Calculated properties

A neutral Nb-on-Zr antisite in HfZrNb2N4 (space group P3m1) (32-atom cell) was studied in r2SCAN, where its average outward relaxation of the first-neighbor shell around the defect equals -0.028 Å and its maximum displacement of a host atom from its unrelaxed position equals 0.034 Å. Ba5Sr2 (space group R-3m, #166) was studied in HSE06, where its N(E) within ~0.2 eV of E_F equals 1.116 states/eV per atom. Ti2MoWGe4Si4 (space group C222, #21) was studied in PET-OMAD-S (machine-learned potential), where its transverse acoustic velocity v_T in polycrystalline form equals 3.753 km s⁻¹ and its Debye characteristic temperature from elastic data equals 509.8 K. Within LDA, NaIn2I3 (space group Immm, #71) is found to have a volume per atom of 35.8 Å3/atom. The (110) surface of Ta5Ru3 (space group P4/mmm, #123) (11.2 Å thick film) was studied in HISS, where its work function φ equals 4.68 eV. Within r²SCAN-L, a sheet of W2SeTe3 (space group Pm) (2 layers) (remark: doubtful) is found to have a work function φ of 4.39 eV. Within HSE06, Zn substituting for Al (next to 2 Al, 4 B and 8 Fe) in Fe4Al3B2 (space group P4/mmm) (1 in 12) (remark: doubtful: it includes the strain energy of another functional's geometry) is found to have a substitutional energy of 2.13 eV. Within HSE06, the (110) surface of antifluorite Mg2Ge (space group Fm-3m, #225) (6.7 Å thick film) is found to have an E_vac − E_CBM of 4.02 eV. A neutral Br-site vacancy in Ba4SbSe2Br (space group I4/mmm, #139) (32 atoms per supercell) was studied in r2SCAN, where its net spin magnetization integrated over the cell equals 1.001 Bohr magnetons and its largest atomic spin magnetic moment equals 0.014 Bohr magnetons. The (110) surface of Ti2Nb2CN3 (space group P4/mmm, #123) (4.3 Å thick film) was studied in PBEsol, where its N(E) within ~0.2 eV of E_F equals 0.611 states/eV per atom. A neutral Cs-site vacancy (next to 2 Br and 4 Cl) in ordered CsCl0.75Br0.25 (space group Pm-3m, #221) (32-atom cell, μ_i = μ_i(pure element)) was studied in LDA (remark: doubtful: it includes the strain energy of another functional's geometry), where its defect formation enthalpy ΔH_f equals 5.73 eV. The (100) surface of YRh2Zn4 (space group P42/mnm, #136) (11.0 Å thick film) was studied in r2SCAN, where its N(E) within ~0.2 eV of E_F equals 0.324 states/eV per atom. Within PBEsol, MnAl (space group P4/mmm, #123) is found to have a N(E) within ~0.4 eV of E_F of 0.594 states/eV per atom, a spin polarization around the Fermi energy of -40.08 % and a largest atomic spin magnetic moment of 2.295 Bohr magnetons. Experimentally, MnAl (τ, P4/mmm) has an ordered moment of 1.94 μB (for Mn). Within r2SCAN, the (110) surface of chalcopyrite GaAlAs2 (space group I-42d) (14.0 Å film) is found to have a surface energy of 0.80 J m-2. Zr8N8Te3Se (space group Imm2, #44) was studied in PET-OMAD-S (machine-learned potential), where its shear modulus (VRH average) equals 68.60 GPa, its Young's modulus (Voigt–Reuss–Hill average) equals 177.0 GPa, its highest Γ-point phonon frequency of the simulation cell equals 641.6 1/cm, its energy of mixing ΔE_mix (reference states: Zr2N2Se and Zr2N2Te, both in space group P63/mmc) equals 7.542 meV per atom, its Poisson's ratio from the Hill-averaged bulk and shear moduli equals 0.290 and its longitudinal wave velocity of the polycrystalline aggregate equals 5.858 km s⁻¹. Within r2SCAN, a film with its surfaces parallel to the (110) planes of Ba3Ag5 (about 9 Å thick, with lanthanum in place of the outermost barium) is found to have a N(E) within ~0.2 eV of E_F of 0.686 states/eV per atom.